Simulation summary

formula	space group	system	method	result
GaAl2BAs4	Cm	neutral Al vacancy (site 1 of 2), 32-atom cell	r²SCAN	average displacement of first-nearest-neighbor atoms away from the defect site -0.114 Å; displacement d_max of the most displaced host atom 0.528 Å
Si3C	P-4m2	C_Si^{0} defect (next to 2 C), biaxial ε_∥ = +1.2% on (001), 32 atoms/cell	GGA-PBEsol	average displacement of first-nearest-neighbor atoms away from the defect site -0.317 Å; displacement d_max of the most displaced host atom 0.317 Å
barium aluminum silicide Ba3Al2Si2	Immm	V_Si^{0} defect, supercell of 35 atoms	GGA-PBEsol	average displacement of first-nearest-neighbor atoms away from the defect site 0.038 Å; displacement d_max of the most displaced host atom 0.090 Å
TaWSSe3	P3m1	Se_S^{0} defect, supercell of 24 atoms	r2SCAN+D3(BJ)	average displacement of first-nearest-neighbor atoms away from the defect site 0.030 Å; displacement d_max of the most displaced host atom 0.030 Å
PtCuAl4	R-3m	neutral Al vacancy (4-fold site), 24-atom cell	r²SCAN	average displacement of first-nearest-neighbor atoms away from the defect site 0.038 Å; displacement d_max of the most displaced host atom 0.050 Å
rutile titania	P4_2/mnm	V_O^{0} defect, biaxial ε_∥ = -1% on (001), 48 atoms/cell	GGA-PBEsol	average displacement of first-nearest-neighbor atoms away from the defect site 0.316 Å; displacement d_max of the most displaced host atom 0.363 Å
Ga3AlGeO8	Cm	V_O^{0} defect (site 4 of 8), supercell of 26 atoms	GGA-PBEsol	average displacement of first-nearest-neighbor atoms away from the defect site -0.117 Å; displacement d_max of the most displaced host atom 0.330 Å
InGa2AlO6	Cm	neutral Ga vacancy (4-fold site), 30-atom cell	GGA-PBEsol	average displacement of first-nearest-neighbor atoms away from the defect site 0.022 Å; displacement d_max of the most displaced host atom 0.324 Å
4H-germanium	-	V_Ge^{0} defect (site 2 of 2), supercell of 32 atoms	GGA-PBEsol	average displacement of first-nearest-neighbor atoms away from the defect site -0.311 Å; displacement d_max of the most displaced host atom 0.335 Å
scandium indium aluminum nitride Sc4In2AlN7	R3m	V_N^{0} defect (site 4 of 7), supercell of 42 atoms	GGA-PBE	average displacement of first-nearest-neighbor atoms away from the defect site 0.096 Å; displacement d_max of the most displaced host atom 0.099 Å
niobium tungsten molybdenum selenide Nb2WMoSe8	Pmm2	V_Nb^{0} defect (site 2 of 2), supercell of 24 atoms	r2SCAN+D3(BJ)	average displacement of first-nearest-neighbor atoms away from the defect site 0.022 Å
Si5C4Ge	Cm	V_Si^{0} defect (site 5 of 5), supercell of 30 atoms	r²SCAN	average displacement of first-nearest-neighbor atoms away from the defect site 0.010 Å; displacement d_max of the most displaced host atom 1.869 Å
Cs3BrI2	Cmmm	V_Cs^{0} defect (next to 4 Br, 6 Cs and 4 I), supercell of 24 atoms	GGA-PBEsol	average displacement of first-nearest-neighbor atoms away from the defect site 0.001 Å; displacement d_max of the most displaced host atom 0.295 Å
Mo4Se7Te	P3m1	V_Se^{0} defect (site 3 of 7), supercell of 48 atoms	PBE+D3(BJ)	average displacement of first-nearest-neighbor atoms away from the defect site -0.043 Å; displacement d_max of the most displaced host atom 0.049 Å
WTaS3Se	P3m1	neutral S vacancy (site 2 of 6), 36-atom cell	r2SCAN+D3(BJ)	average displacement of first-nearest-neighbor atoms away from the defect site -0.008 Å; displacement d_max of the most displaced host atom 0.071 Å
hafnium zirconium titanium nitride HfZrTi2N4	I-4m2	V_N^{0} defect (next to 1 Hf, 3 Ti and 2 Zr), supercell of 32 atoms	GGA-PBE	average displacement of first-nearest-neighbor atoms away from the defect site 0.053 Å; displacement d_max of the most displaced host atom 0.101 Å
Al2SeS	P-6m2	V_Se^{0} defect, supercell of 32 atoms	PBE+D3(BJ)	average displacement of first-nearest-neighbor atoms away from the defect site -0.254 Å; displacement d_max of the most displaced host atom 0.267 Å
Ga5PAs4	Cm	As_Ga^{0} defect (site 4 of 5), supercell of 30 atoms	GGA-PBE	average displacement of first-nearest-neighbor atoms away from the defect site 0.120 Å; displacement d_max of the most displaced host atom 0.153 Å
SiGe	Imm2	Ge_Si^{0} defect, supercell of 32 atoms	GGA-PBEsol	average displacement of first-nearest-neighbor atoms away from the defect site 0.040 Å; displacement d_max of the most displaced host atom 0.047 Å
yttrium oxide chloride	P4/nmm	V_Cl^{0} defect, supercell of 24 atoms	LDA	average displacement of first-nearest-neighbor atoms away from the defect site -0.029 Å; displacement d_max of the most displaced host atom 0.131 Å
gallium aluminum antimonide Ga2AlSb3	Cm	V_Sb^{0} defect (next to 1 Al and 3 Ga), supercell of 30 atoms	r²SCAN	average displacement of first-nearest-neighbor atoms away from the defect site -0.289 Å; displacement d_max of the most displaced host atom 0.790 Å
TaMo3S4Se4	P3m1	V_Se^{0} defect (site 1 of 4), supercell of 36 atoms	rev-vdW-DF2	average displacement of first-nearest-neighbor atoms away from the defect site -0.013 Å; displacement d_max of the most displaced host atom 0.049 Å
ScInN2	P4/mmm	neutral Sc vacancy, 32-atom cell	GGA-PBE	average displacement of first-nearest-neighbor atoms away from the defect site 0.155 Å; displacement d_max of the most displaced host atom 0.167 Å
PdTeSe	P3m1	Pd_Se^{0} defect, supercell of 27 atoms	LDA	average displacement of first-nearest-neighbor atoms away from the defect site 0.029 Å; displacement d_max of the most displaced host atom 0.258 Å
Sn3Ge4Si3	Cm	Ge_Sn^{0} defect (site 2 of 3), supercell of 30 atoms	r²SCAN	average displacement of first-nearest-neighbor atoms away from the defect site -0.134 Å; displacement d_max of the most displaced host atom 0.138 Å
Cs2RbAgF6	Fm-3m	neutral Cs-on-Rb antisite, 40-atom cell	GGA-PBEsol	average displacement of first-nearest-neighbor atoms away from the defect site 0.059 Å; displacement d_max of the most displaced host atom 0.088 Å
Ti-Ru-Rh-Al compound Ti2Ru3RhAl2	I-4m2	V_Rh^{0} defect, supercell of 32 atoms	GGA-PBE	average displacement of first-nearest-neighbor atoms away from the defect site -0.027 Å; displacement d_max of the most displaced host atom 0.068 Å
Pt-Cu-Al compound PtCuAl3	P3m1	Al_Cu^{0} defect, supercell of 30 atoms	GGA-PBEsol	average displacement of first-nearest-neighbor atoms away from the defect site 0.058 Å; displacement d_max of the most displaced host atom 0.136 Å
niobium molybdenum sulfide NbMoS4	R3m	V_S^{0} defect (site 3 of 4), supercell of 24 atoms	PBE+D3(BJ)	average displacement of first-nearest-neighbor atoms away from the defect site -0.012 Å; displacement d_max of the most displaced host atom 0.054 Å
Al5P3As2	I-4m2	Al_P^{0} defect (site 1 of 2), supercell of 50 atoms	r²SCAN	average displacement of first-nearest-neighbor atoms away from the defect site 0.170 Å; displacement d_max of the most displaced host atom 0.204 Å
Zn4SeTe3	R3m	V_Zn^{0} defect (site 1 of 4), supercell of 32 atoms	GGA-PBE	average displacement of first-nearest-neighbor atoms away from the defect site -0.168 Å; displacement d_max of the most displaced host atom 0.243 Å
TaMoS3Te	P3m1	V_Te^{0} defect, supercell of 24 atoms	r2SCAN+D3(BJ)	average displacement of first-nearest-neighbor atoms away from the defect site -0.055 Å; displacement d_max of the most displaced host atom 0.067 Å